First-principles data

compound; system; functional; remark; initial-state Zn 1s core-level shift (CLS) from the mean Zn binding energy in the defect-free film [eV]; Zn 1s binding energy shift in the initial-state approximation, relative to the same atom without the defect [eV]
amorphous In-Zn oxide (In:Zn = 1:2); "Zn atom (bonded to 3 O and 1 H; to 4 O without the defect; 1.69 Å from the defect) at an O vacancy holding one H (charge -1; as H on metal; the missing O was bonded to 4 Zn; nearest metals Zn at 1.8 Å, Zn at 1.8 Å, Zn at 2.0 Å, Zn at 2.1 Å and Zn at 2.9 Å)"; r2SCAN meta-GGA; "not checked against measurements; a learned potential made the glass; it may ionize in a larger cell; metals trap two of the electrons, and in HSE06 such forms are almost never as stable as charge +1; without the cell's charged background, about 0.2 eV higher per unit of positive charge; with the core hole its sign may differ"; 0.73; 0.61